Simulation summary

Crystal; Space group; System; measured; Method; Remark; Result
CsTaB2O6; Pmn21, no. 31; V_Cs; -; r²SCAN with HSE06 band edges; further charges may be stable; "N_unpaired (q = 0) 1; N_unpaired (q = -1) 0.00"
C12H10Cl3N2Sb; P-1; (001) surface, ending in Cl over 5 H, from the bulk band edges; -; HSE; -; valence band maximum below the vacuum level 6.37 eV
γ-manganese dioxide (001) surface; C2/m, no. 12; O termination above O and Mn, from the bulk band edges; MnO2 (β, P42/mnm): electron affinity = 5.29 eV (pyrolytic, n-type, high vacuum after heat treatment); r²SCAN+U; -; electron affinity χ 6.73 eV
ZrHSeBr; R3m, no. 160; -; -; r²SCAN+rVV10; -; computed Eg 2.00 eV